Simulation summary

tetragonal InKTe$_2$ in I4/mcm by DFT (PBEsol) => elastic modulus C$_{13}$ 8.37 GPa, elastic modulus C$_{33}$ 53.47 GPa, elastic modulus C$_{44}$ 10.09 GPa, ν$_{VRH}$ 0.247, longitudinal sound speed in the polycrystalline material 2.616 km s⁻¹, transverse elastic wave velocity in the polycrystal 1.517 km s⁻¹
trigonal CuRu$_2$ in P-3m1 by DFT (PBEsol) => elastic modulus C$_{13}$ 131.2 GPa, elastic modulus C$_{33}$ 438.7 GPa, elastic modulus C$_{44}$ 92.31 GPa, ν$_{VRH}$ 0.297, longitudinal sound speed in the polycrystalline material 6.053 km s⁻¹, transverse elastic wave velocity in the polycrystal 3.253 km s⁻¹
tetragonal GaN$_3$Sc$_2$ in I4/mmm by DFT (PBEsol) => elastic modulus C$_{13}$ 137.2 GPa, elastic modulus C$_{33}$ 366.4 GPa, elastic modulus C$_{44}$ 155.3 GPa, ν$_{VRH}$ 0.220, longitudinal sound speed in the polycrystalline material 8.792 km s⁻¹, transverse elastic wave velocity in the polycrystal 5.267 km s⁻¹
defect chalcopyrite cadmium gallium selenide by DFT (PBEsol) => elastic modulus C$_{13}$ 30.70 GPa, elastic modulus C$_{33}$ 53.79 GPa, elastic modulus C$_{44}$ 30.20 GPa, ν$_{VRH}$ 0.265, longitudinal sound speed in the polycrystalline material 3.450 km s⁻¹, transverse elastic wave velocity in the polycrystal 1.952 km s⁻¹
tetragonal CuIr in P4/mmm by DFT (PBE) => elastic modulus C$_{13}$ 196.1 GPa, elastic modulus C$_{33}$ 236.2 GPa, elastic modulus C$_{44}$ 100.3 GPa, orientationally averaged unscreened plasma frequency 7.284 eV, in-plane Drude plasma frequency 7.886 eV, intraband plasma frequency ω$_p$ (E ∥ c) 5.896 eV
trigonal CuS$_2$Sb in P3m1 by DFT (PBE) => elastic modulus C$_{13}$ 46.08 GPa, elastic modulus C$_{33}$ 114.4 GPa, elastic modulus C$_{44}$ 24.46 GPa, ν$_{VRH}$ 0.321, longitudinal sound speed in the polycrystalline material 4.643 km s⁻¹, transverse elastic wave velocity in the polycrystal 2.382 km s⁻¹ [lab value: CuS2Sb (Pnma): longitudinal speed of sound = 3.13 km/s (single crystal, ultrasound)]
trigonal C$_2$MoV in P-3m1 by DFT (PBEsol) => elastic modulus C$_{13}$ 254.4 GPa, elastic modulus C$_{33}$ 665.3 GPa, elastic modulus C$_{44}$ 250.5 GPa, ν$_{VRH}$ 0.247, longitudinal sound speed in the polycrystalline material 9.058 km s⁻¹, transverse elastic wave velocity in the polycrystal 5.250 km s⁻¹
NiRuAl2 in P4/mmm by DFT (PBE) => elastic modulus C$_{13}$ 115.1 GPa, elastic modulus C$_{33}$ 310.8 GPa, elastic modulus C$_{44}$ 107.1 GPa, ν$_{VRH}$ 0.261, longitudinal sound speed in the polycrystalline material 6.725 km s⁻¹, transverse elastic wave velocity in the polycrystal 3.823 km s⁻¹
tetragonal ordered Mg$_{0.5}$Hg$_{0.5}$S in P-4m2 by DFT (PBEsol) => elastic modulus C$_{13}$ 51.65 GPa, elastic modulus C$_{33}$ 64.81 GPa, elastic modulus C$_{44}$ 24.03 GPa, ν$_{VRH}$ 0.371, longitudinal sound speed in the polycrystalline material 3.998 km s⁻¹, transverse elastic wave velocity in the polycrystal 1.809 km s⁻¹
tetragonal MoH$_2$ (molybdenum dihydride) in I4/mmm, at the lattice parameters of TiH$_2$ by r2SCAN meta-GGA => elastic modulus C$_{13}$ 156.6 GPa, elastic modulus C$_{33}$ 348.7 GPa, elastic modulus C$_{44}$ 92.89 GPa, orientationally averaged unscreened plasma frequency 7.198 eV, in-plane Drude plasma frequency 7.380 eV, intraband plasma frequency ω$_p$ (E ∥ c) 6.820 eV
tetragonal ordered CdS$_{0.5}$Se$_{0.5}$ in P-4m2, (001) biaxial strain, ε = -2.4% by DFT (PBEsol) => elastic modulus C$_{13}$ 53.95 GPa, elastic modulus C$_{33}$ 80.92 GPa, elastic modulus C$_{44}$ 22.62 GPa, energy difference ΔE with respect to the unstrained lattice 4.664 meV per atom, direction-averaged in-plane stress σ$_{ip}$ (positive for tension) -1.232 GPa, ν$_{VRH}$ 0.382
HfZrBSi in P4/mmm by DFT (PBEsol) => elastic modulus C$_{13}$ 39.57 GPa, elastic modulus C$_{33}$ 350.3 GPa, elastic modulus C$_{44}$ 41.27 GPa, orientationally averaged unscreened plasma frequency 5.446 eV, in-plane Drude plasma frequency 5.441 eV, direction-averaged ρλ 11.62 10⁻¹⁶ Ω m²